Computed values

Within HSE06 on r2SCAN geometries, an In atom (bonded to 5 O; 3.62 Å from the defect) at interstitial H (charge +1; as a hydroxyl; nearest metals Ga at 2.4 Å, Ga at 2.5 Å, Ga at 2.5 Å, Ga at 2.6 Å and In at 3.2 Å) in non-crystalline In-Ga oxide of metal composition In:Ga = 1:1 (remark: such values missed their lab check, which had only other elements; a learned potential made the glass) is found to have a C_Q(¹¹⁵In) of 186 MHz.

a vacant In site close to the coherent, pseudomorphic In0.5Ga0.5As/InP(001) interface (2.2 Å from interface 1 on the In0.5Ga0.5As side, site with 4 As neighbors) was studied in HISS (remark: one site in one model; shallow levels aren't counted; a nearby site is lower; a lower state of another sort isn't counted; the defect moves or rebonds away from this site), where its stable charge state q at EF = EV (In0.5Ga0.5As) equals 3 e and its equilibrium charge state with EF at the conduction band edge of In0.5Ga0.5As equals -3 e.